DFT results

compound	symmetry	case	functional	avg. NN distance rNN [Å]	height difference between the highest and lowest nuclei in the film [Å]	minimum nearest-neighbour distance [Å]
Ba3Ti2O6(101) slab	I4/mmm	film 11.7 angstroms in thickness	r2SCAN	2.149	11.15	1.781
Sc6Al2O(111) slab	Fm-3m	film 20.2 angstroms in thickness	r2SCAN	2.393	17.94	2.182
Pd3Zn2O8(100) slab	C2/m	film 9.4 angstroms in thickness	HSE06	1.944	7.180	1.874
calcium aluminum silicon nitride(100) slab	P2_1	film 9.8 angstroms in thickness	HSE06	1.861	8.226	1.715